| compound | space group | method | calculated smallest direct gap [eV] |
|---|---|---|---|
| LaO6PoRh | P312 | HSE06 | 2.429 |